First-principles data

Compound; Symmetry; System; Functional; Remark; Result
cubic Si; Fd3̄m; zirconium replacing silicon at the Shockley partial of 90° character, Burgers vector 1/6⟨112⟩, line along ⟨110⟩, glide plane (111), core structure: glide set, with the double-period reconstruction, one defect per 15.4 Å of line; dielectric-dependent r2SCAN hybrid on r2SCAN geometries; the same calculation in r2SCAN missed its lab check; binding energy to the dislocation (positive if they attract, charge 0) 1.48 eV
cubic CSi; F4̄3m; substitutional B on the Si site at the C-core 30° Shockley partial, Burgers vector 1/6⟨112⟩, line along ⟨110⟩, glide plane (111), core structure: glide set, with its core atoms paired along the line, one defect per 12.3 Å of line; r²SCAN; this method missed its lab check in Si; "binding energy to the dislocation (positive if they attract, charge -1) 0.36 eV; binding energy to the dislocation (positive if they attract, charge +1) 1.08 eV; binding energy to the dislocation (positive if they attract, charge 0) 0.74 eV"